We ran vdW-DF-cx on a neutral missing Br atom in Pb<sub>2</sub>BrI<sub>3</sub> in P3m1 (24-atom cell) and found that its total spin magnetic moment of the cell is 1.001 μB and its maximum local spin moment is 0.143 μB. When Ca substituting for Na (site 2 of 2) in NaS in Cmcm (under +1.5% of biaxial strain in the (11-20) plane, 25% Ca) is calculated with GGA-PBEsol, the total spin magnetic moment of the cell is 0.986 μB and the maximum local spin moment is 0.261 μB. When a neutral missing N atom (site 1 of 8) in Hf<sub>2</sub>ZrSi<sub>3</sub>N<sub>8</sub> in P1 (28-atom cell) is calculated with GGA-PBE, the total spin magnetic moment of the cell is 0.999 μB and the maximum local spin moment is 0.100 μB. We ran GGA-PBE on a neutral missing Br atom (site 2 of 3) in MgGe<sub>2</sub>Br<sub>6</sub> in P-3m1 (36-atom cell) (remark: doubtful: the moment doesn't fit the electron count, so bands are partly filled on this k-mesh) and found that its total spin magnetic moment of the cell is 0.887 μB and its maximum local spin moment is 0.121 μB. When a neutral N interstitial in bcc Fe in Im-3m (32-atom cell) is calculated with r²SCAN (remark: doubtful: two programs disagree under PBEsol), the total spin magnetic moment of the cell is 82.05 μB and the maximum local spin moment is 2.741 μB. We ran rev-vdW-DF2 on a neutral O interstitial in CsH2PO4 in P21/m (32-atom cell) and found that its total spin magnetic moment of the cell is 2 μB. We ran DFT-LDA on a neutral Y self-interstitial in zircon-type yttrium orthoarsenate in I4<sub>1</sub>/amd (36-atom cell) (remark: doubtful) and found that its total spin magnetic moment of the cell is 0.000 μB and its maximum local spin moment is 0.000 μB. When a neutral missing As atom in Mg<sub>6</sub>As<sub>2</sub>BiSb in Fmm2 (30-atom cell) is calculated with r2SCAN+D4 (remark: doubtful: the moment doesn't fit the electron count, so bands are partly filled on this k-mesh), the total spin magnetic moment of the cell is 0.850 μB and the maximum local spin moment is 0.041 μB.